DFT results

Formula & System & Theory & Remark & Quadrupole coupling C_Q of ¹¹⁵In [MHz] \\
\hline
amorphous InGaZnO4 (cooled at 270 K/ps) & In atom (bonded to 5 O at 2.03 to 2.24 Å), defect-free, quenched sample 8 & HSE06 on r2SCAN geometries & such values missed their lab check, which had only other elements; a learned potential made the glass & -326 \\